At the r2SCAN-D4/SMD//B3LYP-D4 level, the aqueous cleavage of the Sn-O bond of Sn(OH)3-OSn(OH)3 (a cluster model of SnO2) by oxalic acid (extra explicit waters: 3, etchant: 1 M, path: new group binds to the metal first) (remark: this method missed its lab check; no saddle was found, so a constrained structure stands in for it; includes the metal's uptake of water; the metal may hold too few waters; forms with a further bridge, which can be much lower, were left out) shows a ΔG<sub>TS4</sub> relative to the sum of the isolated reactants (Sn-O scission, T = 25 °C) of -108.3 kJ mol⁻¹.
At the LC-ωPBE-D3(BJ)/SMD//B3LYP-D4 level, the Si(NH<sub>2</sub>)<sub>2</sub>F-NHSiH<sub>3</sub> + HF reaction in water (Si–N bond breaking, silicon nitride cluster model) (with 4 extra explicit water molecules and 1 M etchant, via an associative route) (remark: this method missed its lab check; in ωB97M-V/SMD it lies below a neighboring minimum, so is no barrier from that side) shows a free energy of the H-transfer transition state TS4 relative to the isolated reactants at 25 °C of -48.6 kJ mol⁻¹.
At the LC-ωPBE-D3(BJ)/SMD//B3LYP-D4 level, the aqueous reaction Si(NHSiH<sub>3</sub>)(NH<sub>2</sub>)<sub>2</sub>-NHSiH<sub>3</sub> + HF + H<sub>3</sub>O⁺ (Si–N cleavage, silicon nitride cluster model) (3 additional explicit water molecules, 1 M preassociated etchant, associative pathway) (remark: this method missed its lab check) shows a Gibbs free energy of the fourth transition state (2 H transfers) relative to the separated reactants at 25 °C of -57.8 kJ mol⁻¹, a ΔG for forming the fourth intermediate, an adduct, from the isolated reactants at 25 °C of -129.2 kJ mol⁻¹, a Gibbs energy change from the separated reactants to the fifth transition state (Si–N bond rupture) at 25 °C of -88.7 kJ mol⁻¹ and a G<sub>rel</sub> of the product complex (25 °C, reference: infinitely separated reactants) of -131.2 kJ mol⁻¹.
According to ωB97M-V/SMD//B3LYP-D4, the aqueous cleavage of the Si-O bond of SiF3-OB(OH)3⁻ (a cluster model of borosilicate glass) by HF (3 further explicit waters, etchant at 1 mol/L, associative path) (remark: this method missed its lab check; in ωB97M-V/SMD it lies below a neighboring minimum, so is no barrier from that side) has a free energy of the H-transfer transition state TS4 relative to the isolated reactants at 25 °C of -22.1 kJ mol⁻¹.
According to PBE0-D3(BJ)/SMD//B3LYP-D4, the aqueous cleavage of the Si-O bond of Si(OSiH3)2(NH2)-OSiH3 (a cluster model of silicon oxynitride) by HF (3 further explicit waters, etchant at 1 mol/L, associative path) (remark: this method missed its lab check; the vibrations don't confirm a saddle) has a ΔG<sub>TS4</sub> relative to the sum of the isolated reactants (Si-O scission, T = 25 °C) of 16.6 kJ mol⁻¹.
According to r2SCAN-D4/SMD//B3LYP-D4, the aqueous cleavage of the Si-N bond of Si(OH)2F-NHSiH3 (a cluster model of silicon nitride) by water (helped by H3PO4) (3 further explicit waters, etchant at 1 mol/L, associative path) (remark: this method missed its lab check) has a ΔG<sub>TS4</sub> relative to the sum of the isolated reactants (Si-N scission, T = 25 °C) of 11.6 kJ mol⁻¹ and a G<sub>rel</sub> of the product complex (25 °C, reference: infinitely separated reactants) of -31.4 kJ mol⁻¹.
According to PBE0-D3(BJ)/SMD//B3LYP-D4, the aqueous cleavage of the Si-N bond of Si(NH2)(OH)2-N(SiH3)2 (a cluster model of silicon nitride) by acid hydrolysis with H3O⁺ (3 further explicit waters, etchant at 1 mol/L, associative path) (remark: this method missed its lab check) has a ΔG<sub>TS4</sub> relative to the sum of the isolated reactants (Si-N scission, T = 25 °C) of -0.4 kJ mol⁻¹ and a G<sub>rel</sub> of the product complex (25 °C, reference: infinitely separated reactants) of -31.7 kJ mol⁻¹.
At the ωB97M-V/SMD//B3LYP-D4 level, H<sub>3</sub>PO<sub>4</sub>-mediated In–O bond scission in the In<sub>2</sub>O<sub>3</sub> model cluster In(OH)<sub>2</sub>(H<sub>2</sub>O)-OIn(OH)<sub>2</sub>(H<sub>2</sub>O) in water (extra explicit waters: 3, etchant: 1 M, path: new group binds to the metal first) (remark: this method missed its lab check; includes the metal's uptake of water; the metal may hold too few waters; forms with a further bridge, which can be much lower, were left out) shows a ΔG<sub>TS4</sub> relative to the sum of the isolated reactants (In-O scission, T = 25 °C) of -70.7 kJ mol⁻¹ and a G<sub>rel</sub> of the product complex (25 °C, reference: infinitely separated reactants) of -72.8 kJ mol⁻¹.
At the ωB97M-V/C-PCM//B3LYP-D4 level, the Si-N bond-breaking reaction in wet etching of silicon nitride by aqueous F⁻ (cluster model Si(NH<sub>2</sub>)<sub>2</sub>F-NHSiH<sub>3</sub>) (with 2 extra explicit water molecules and 1 M etchant, via an associative route) (remark: this method missed its lab check; in ωB97M-V/SMD it lies below a neighboring minimum, so is no barrier from that side) shows a free energy of the H-transfer transition state TS4 relative to the isolated reactants at 25 °C of 54.2 kJ mol⁻¹.
At the ωB97M-V/C-PCM//B3LYP-D4 level, the aqueous cleavage of the Sn-O bond of Sn(CH3)(OH)2-OSn(OH)2CH3 (a cluster model of a tin-oxo resist) by oxalic acid (extra explicit waters: 3, etchant: 1 M, path: new group binds to the metal first) (remark: this method missed its lab check; includes the metal's uptake of water; the metal may hold too few waters; forms with a further bridge, which can be much lower, were left out) shows a ΔG<sub>TS4</sub> relative to the sum of the isolated reactants (Sn-O scission, T = 25 °C) of -36.6 kJ mol⁻¹ and a G<sub>rel</sub> of the product complex (25 °C, reference: infinitely separated reactants) of -45.5 kJ mol⁻¹.
According to LC-ωPBE-D3(BJ)/SMD//B3LYP-D4, the aqueous Si(OSiH<sub>3</sub>)F<sub>2</sub>-OSiH<sub>3</sub> + H<sub>2</sub>F<sub>3</sub>⁻ reaction (Si–O cleavage, SiO<sub>2</sub> cluster model) (with 3 extra explicit water molecules and 1 M etchant, via an associative route) (remark: this method missed its lab check) has a ΔG<sub>TS4</sub> relative to the sum of the isolated reactants (Si-O scission, T = 25 °C) of 22.8 kJ mol⁻¹ and a G<sub>rel</sub> of the product complex (25 °C, reference: infinitely separated reactants) of 2.6 kJ mol⁻¹.
According to ωB97M-V/C-PCM//B3LYP-D4, the aqueous cleavage of the Si-O bond of Si(OSi(OH)3)2F-OSi(OH)3 (a cluster model of SiO2) by water (3 further explicit waters, in pure water, associative path) (remark: this method missed its lab check) has a ΔG<sub>TS4</sub> relative to the sum of the isolated reactants (Si-O scission, T = 25 °C) of 51.0 kJ mol⁻¹ and a G<sub>rel</sub> of the product complex (25 °C, reference: infinitely separated reactants) of 28.0 kJ mol⁻¹.
According to PBE0-D3(BJ)/SMD//B3LYP-D4, the wet-etch step in which aqueous F⁻ breaks the Ge-O bond of GeF<sub>3</sub>-OSiH<sub>3</sub> (cluster model for SiGe oxide) (with 3 extra explicit water molecules and 1 M etchant, via an associative route) (remark: this method missed its lab check) has a ΔG<sub>TS4</sub> relative to the sum of the isolated reactants (Ge-O scission, T = 25 °C) of -35.5 kJ mol⁻¹ and a G<sub>rel</sub> of the product complex (25 °C, reference: infinitely separated reactants) of -59.5 kJ mol⁻¹.
According to LC-ωPBE-D3(BJ)/SMD//B3LYP-D4, the cleavage of the Ge–Si bond by aqueous F⁻ in the GeHF<sub>2</sub>-SiH<sub>3</sub> cluster model of SiGe (with 3 extra explicit water molecules and 1 M etchant, via an associative route) (remark: this method missed its lab check) has a Gibbs free energy of the fourth transition state (2 H transfers) relative to the separated reactants at 25 °C of 145.3 kJ mol⁻¹ and a G<sub>rel</sub> of the product complex (25 °C, reference: infinitely separated reactants) of -16.5 kJ mol⁻¹.
At the ωB97M-V/SMD//B3LYP-D4 level, nucleophilic attack by F⁻(aq) on the SiON model cluster Si(OSiH<sub>3</sub>)<sub>2</sub>(NH<sub>2</sub>)-NHSiH<sub>3</sub> with rupture of the Si–N bond (with 3 extra explicit water molecules and 1 M etchant, via an associative route) (remark: this method missed its lab check; in ωB97M-V/SMD it lies below a neighboring minimum, so is no barrier from that side) shows a free energy of the H-transfer transition state TS4 relative to the isolated reactants at 25 °C of 46.2 kJ mol⁻¹ and a G<sub>rel</sub> (TS5, H transfer, 25 °C, zero at separated reactants) of 54.9 kJ mol⁻¹.
At the PBE0-D3(BJ)/SMD//B3LYP-D4 level, aqueous-phase silicon–nitrogen bond hydrolysis assisted by NH<sub>3</sub> in silicon nitride modeled as the Si(NH<sub>2</sub>)<sub>3</sub>-N(SiH<sub>3</sub>)<sub>2</sub> cluster (with 3 extra explicit water molecules and 1 M etchant, via an associative route) (remark: this method missed its lab check) shows a free energy of the H-transfer transition state TS4 relative to the isolated reactants at 25 °C of 49.4 kJ mol⁻¹, a ΔG for forming the fourth intermediate, an adduct, from the isolated reactants at 25 °C of 43.9 kJ mol⁻¹, a Gibbs energy change from the separated reactants to the fifth transition state (Si–N bond rupture) at 25 °C of 46.6 kJ mol⁻¹ and a G<sub>rel</sub> of the product complex (25 °C, reference: infinitely separated reactants) of -30.9 kJ mol⁻¹.